When Be3Cd3S5Se (Cm, monoclinic) is calculated with PBEsol, the calculated E_g is 1.81 eV.
We ran PBE on a sheet of PbSTe (on the lattice of SnSTe) and found that its calculated E_g is 0.00 eV.
We ran LDA on CoFe4Pt3 (I4/mmm, tetragonal) (+2.4% biaxial strain in the (001) plane, other dimensions held) and found that its calculated E_g is 0.00 eV.
We ran PBE+D3(BJ) on BaCClNS (P21/m, monoclinic) (+3% uniaxial strain along [010], other dimensions held) and found that its calculated E_g is 4.15 eV.
We ran HSEsol on O6Pb2SnTi (Pmm2, orthorhombic) and found that its calculated E_g is 3.01 eV.
When a 2D slab of MgS3Si is calculated with r2SCAN, the calculated E_g is 0.00 eV.
When LiNbO3 (C2/m, monoclinic) is calculated with HSE06@PBE, the calculated E_g is 5.55 eV. Experiment gives LiNbO3 (R3c) an optical gap of 3.78 eV.
When BaSrTi2O6 (P4/mmm) is calculated with LDA, the calculated E_g is 1.78 eV. As measured, Ba0.5Sr0.5TiO3 (alloy, Pm-3m) has an optical gap of 3.05 eV (film, spin-coated at 5500 rpm on Si, annealed at 850 C, Tauc plot from reflectance).
We ran PBEsol on Mg2SnHfO6 (R3) and found that its calculated E_g is 3.42 eV.
When high quartz (O2Si) (+1% biaxial strain in the (10-10) plane) is calculated with HSE06@PBE, the calculated E_g is 7.47 eV. Experiment gives unstrained O2Si (phase not stated) a band gap of 9.0 eV (indirect).
When wurtzite CdS (P63mc) is calculated with WC, the calculated E_g is 0.95 eV. Experimentally, it has a band gap of 2.42 eV (wurtzite, at Γ).
We ran PBE0 on InO6Sr2V (Fm-3m, cubic) and found that its calculated E_g is 3.84 eV.
When Sn3Si5 (R3m) (+1% biaxial strain in the (0001) plane) is calculated with LDA, the calculated E_g is 0.00 eV.
We ran PBEsol on CSe6Sn2 (C222, orthorhombic) (at 6 GPa) and found that its calculated E_g is 0.00 eV.
We ran PBE on a sheet of Sn2SSe (on the lattice of Ge2SSe) and found that its calculated E_g is 1.01 eV.
We ran GW (G0W0 from PBE) on CdPbSe2 (P3m1, trigonal) and found that its calculated E_g is 1.46 eV.
When HfSnO4 (Cmmm) (at 7.5 GPa) is calculated with GW (G0W0 from PBE), the calculated E_g is 4.29 eV.
We ran LAK on HfZrO4 (P-4m2) (at 3 GPa) and found that its calculated E_g is 4.95 eV.
When CdGeIn2O6 (P-6m2, hexagonal) is calculated with r2SCAN, the calculated E_g is 0.00 eV.
We ran HSE06 on O3SnZr (Pm-3m, cubic) (on the lattice of PbZrO3) and found that its calculated E_g is 2.69 eV.
We ran r2SCAN on BaLaAg10 (Pmmm) and found that its calculated E_g is 0.00 eV.
When GaMnPt (P63/mmc, hexagonal) (-1.6% biaxial strain in the (0001) plane) is calculated with PBE, the calculated E_g is 0.00 eV.
We ran PBEsol on NiSi4Ti (R-3m, rhombohedral) (-0.5% uniaxial strain along [11-20]) and found that its calculated E_g is 0.00 eV.
We ran LDA on Cl4MgZn (C2/m, monoclinic) (+3.6% biaxial strain in the (100) plane, other dimensions held) and found that its calculated E_g is 3.83 eV.
We ran PBEsol on CNNb2 (P4/mmm, tetragonal) (+1% biaxial strain in the (001) plane) and found that its calculated E_g is 0.00 eV.
When HfO8Zr3 (P-4m2, tetragonal) (-1.5% biaxial strain in the (001) plane) is calculated with PBE, the calculated E_g is 4.25 eV.
We ran LDA on I2PPbY (P-6m2, hexagonal) and found that its calculated E_g is 0.65 eV.
We ran PW91 on GaAl3Se4 (I-42m) and found that its calculated E_g is 0.00 eV.
When GeO8Ti3 (P2, monoclinic) (on the lattice of Sn3GeO8) is calculated with LAK, the calculated E_g is 2.15 eV.
We ran HSE06@PBE on a 2D slab of Ge2SSe (-2% biaxial strain in its plane) and found that its calculated E_g is 1.13 eV.
When KO3Ta (Pm-3m, cubic) (-4.5% uniaxial strain along [111]) is calculated with GW (G0W0 from PBE), the calculated E_g is 3.17 eV. Experimentally, unstrained KO3Ta (perovskite, Pm-3m) has a band gap of 3.6 eV.
When GaIn3N4 (Pm, monoclinic) (+1.5% biaxial strain in the (001) plane, other dimensions held) is calculated with LDA (remark: doubtful: so small a gap may close between the k-points), the calculated E_g is 0.05 eV.